First-principles data

crystal  space group  method  result
Cd₂Ba₃P₄  C2/m, monoclinic  r2SCAN+rVV10  density 5.12 g/cm^3; decomposition energy ΔEd (compound minus competing phases) -5 meV atom⁻¹; atomization energy per atom 3.61 eV atom⁻¹
In₃ZnTi₄  P4/mmm, tetragonal  DFT-PBEsol  density 7.12 g/cm^3; decomposition energy ΔEd (compound minus competing phases) 7 meV atom⁻¹; D(EF) 0.95 per eV per atom